DFT results

Nb₂V₅Mo₄ (P1̄, #2) by DFT-r2SCAN → real part of the dielectric function at 633 nm -3.5, imaginary part of the relative permittivity at 633 nm 29
Ag7In2Ga2 (C2/m) by DFT-r2SCAN → real part of the dielectric function at 633 nm -20, imaginary part of the relative permittivity at 633 nm 15